r2SCAN on r2SCAN+rVV10 geometries gives a surface Al atom (bonded to 5 O; 1.5 Å below the adsorbate-free surface's top heavy atom; one of 2 alike) beside the adsorbed product of the step HfCl3* → HfCl2* + Cl* (earlier: HfCl4 dissociates at its bond to Cl) on bare α-Al2O3 (0001) substrate (coverage 0.73 per nm²) (remark: the product may have lower forms) an initial-state Bader charge of Al (no core hole) of 2.49 e, a Bader charge of Al with the core hole (hole charge included) of 2.94 e and a spread of initial-state Al 2p3/2 binding-energy shifts over like sites (maximum minus minimum) of 0.25 eV.
r2SCAN meta-GGA predicts that the point defect Ge_Al in aluminum arsenide (charge +1, atom: Al with 4 As at 2.45 to 2.49 Å, 4.0 Å from the defect) has a ground-state partial charge on aluminum from Bader analysis of 2.01 e and a Δq_Bader(Al) relative to the pristine bulk of 0.00 e.
r2SCAN on r2SCAN+rVV10 geometries predicts that a surface Al atom (bonded to 3 N, and to Cl of the adsorbate; 0.1 Å below the adsorbate-free surface's top heavy atom) beside reacted SiH2Cl2 (split into ClH2Si (on Al and N) and Cl (on Al)) on bare AlN(10-10) (coverage 1.08 per nm²) (remark: other products may be lower) has an initial-state Bader charge of Al (no core hole) of 2.39 e and a Bader charge of Al with the core hole (hole charge included) of 2.65 e.
r2SCAN+rVV10 gives lone Al atom on substrate-free pristine single-layer graphene (where it lands) a Bader charge on the Al atom of 0.84 e and a minimum Al–C separation of 2.53 angstrom.
r2SCAN on r2SCAN+rVV10 geometries predicts that a surface Al atom (bonded to 9 Al, and to S of the adsorbate; 0.2 Å above the adsorbate-free surface's top heavy atom) beside intact adsorbed EtSH on bare Al(111) (coverage 0.91 per nm²) has an initial-state Bader charge of Al (no core hole) of 0.38 e and a Bader charge of Al with the core hole (hole charge included) of -0.91 e.
r2SCAN meta-GGA gives vacancy-mediated aluminum diffusion in cubic cobalt disilicide (Fm-3m) (on Si's site, paired with a vacancy of Si) (remark: a structure wasn't relaxed in its final electronic state) a Bader charge on Al at the saddle point of 2.06 e, an Al magnetic moment at the saddle point of 0.0 μ_B, a saddle-point relaxation volume of 1.8 Å³, a shortest Al–Co separation in the transition-state geometry of 2.38 angstrom and a shortest Al–Si separation in the transition-state geometry of 2.61 angstrom.
r2SCAN on r2SCAN+rVV10 geometries predicts that a surface Al atom (bonded to 6 Ni and 4 Al, and to C of the adsorbate; level with the adsorbate-free surface's top heavy atom; one of 2 alike) beside reacted CF2 (split into CF (on Al and Ni) and F (on Al)) on clean NiAl(110) surface (coverage 1.08 per nm²) (remark: other products may be lower) has an initial-state Bader charge of Al (no core hole) of 1.72 e, a Bader charge of Al with the core hole (hole charge included) of 0.31 e and a spread of initial-state Al 2p3/2 binding-energy shifts over like sites (maximum minus minimum) of 0.06 eV.
r2SCAN on r2SCAN+rVV10 geometries predicts that an Al atom (in C2H6Al; bonded to 2 C, and to O and F of the surface) of reacted AlMe3 (split into C2H6Al (on F and O) and CH3 (on Si)) on am-SiO2 with a surface F concentration of 4.1 at./nm² (coverage 0.69 per nm²) (remark: one small patch, and a learned potential made the glass; the surface is metastable, as it has a lower form; other products may be lower) has an initial-state Bader charge of Al (no core hole) of 2.35 e, a Bader charge of Al with the core hole (hole charge included) of 2.55 e and an increase in the adsorbate's Bader electron population with the core hole (an overestimate of the charge transfer) of 0.19.